DFT results

[DFT (PBEsol)] Zr2Ru3Si (space group P6_3/mmc, No. 194): computed energy gap = 0.00 eV
[r2SCAN+U] SrV4O8 (space group C2/m, No. 12): average volume per atom = 13.6 Å^3/atom
[DFT (r2SCAN)] CaMg2F6 (space group P-31m): E_form = -3.95 eV/atom
[DFT (r2SCAN)] Y2Be2O5 (space group C2/c): magnetic moment = 0.00 μ_B/atom